First-principles data

With AM05, we obtain for the yttrium scandium copper telluride YScCu2Te4 (P2/m, No. 10) (remark: doubtful: the gap is so narrow that the bands may be crossed or inverted) a calculated band gap of 0.1 eV.

Calculations on Ga2Al2N3P (Cmm2, No. 35) (+1.5% biaxial strain in the (001) plane) with DFT-HSE06 yield a calculated band gap of 0.9 eV.

With DFT-r2SCAN, we obtain for MoNbCN (P21/m) a calculated band gap of 0.0 eV.

Calculations on V2MnRu3 intermetallic (P4/mmm, No. 123) with WC (remark: not the ground state) yield a calculated band gap of 0.0 eV.

With r2SCAN0, we obtain for the barium cobalt fluoride BaCo2F6 (P-31m, No. 162) (+2.4% uniaxial strain along [11-20]) a calculated band gap of 6.4 eV.

Calculations on the strontium gold arsenide SrAuAs (Cmcm, No. 63) with HISS yield a calculated band gap of 0.8 eV.

With r2SCAN+D3(BJ), we obtain for Rh3Zn2In intermetallic (P4/mmm, No. 123) a calculated band gap of 0.0 eV.

Calculations on Zn2HfTiO6 (R3) with DFT-HSE06 yield a calculated band gap of 4.9 eV.